We ran r²SCAN+rVV10 on LaMgInSe3 in Cmcm (remark: elastically unstable) and found that its elastic modulus c44 is -2.0 GPa, its elastic modulus c55 is 26.4 GPa and its elastic modulus c66 is 16.5 GPa.